Simulation summary

When [Ni(C2H3O2)2(H2O)3] dissolved in water (distorted octahedral, triplet, ligand bound by 3 carboxyl O; ligand, in any protonation state: acetate) is calculated with B3LYP-D4/C-PCM with no outer waters, the distance from the most positive H to its bonded O atom is 0.971 Å, the zero-point vibrational energy (ZPVE) is 460.4 kJ mol⁻¹ and the coordination number of the Ni center is 6.